Computed values

crystal & system & theory & remark & proton/deuteron diffusivity ratio (100 °C) & proton/deuteron diffusivity ratio (200 °C) & proton/deuteron diffusivity ratio (300 °C) \\
\hline
H interstitial in an amorphous In-Ga mixed oxide (In:Ga = 1:1 by moles of metal) & simulation cell of 180 atoms, sample ID 8 & r2SCAN + transition-state theory & a learned potential made the glass; not checked against measurements & 2.2 & 1.9 & 1.8 \\